Simulation summary

Mo(C6H6)* on a-HfO2 (6.7 OH/nm², formed via Mo(C6H6)2 → Mo(C6H6)* + C6H6), H2 adsorbed, 1.19 nm² cell by r2SCAN+rVV10 (remark: one patch of a glass that a learned potential made; the precursor's own reaction is doubtful; the reference surface relaxed to a lower form) -> min. d(H···H) between adsorbate and surface 2.42 Å, Q_Bader(adsorbate) 0.00 e